DFT results

In₃GaO₆ [#146], ε_biax = -1.5% in the (0001) plane by PBEsol -> energy relative to the unstrained structure 6.264 meV atom⁻¹, mean biaxial stress (tension positive) -5.337 GPa
In₅GaN₆ [#156], under uniaxial strain of -2% in the [112̄0] direction by PBEsol -> energy relative to the unstrained structure 3.042 meV atom⁻¹, uniaxial normal stress (compression negative) -3.245 GPa